{"formula": "the Σ19 (331)[1-10] symmetric tilt grain boundary in rock-salt ZrN", "xc": "DFT-PBEsol", "remark": "not checked against measurements", "grain-boundary energy, γGB [J/m²]": 2.416}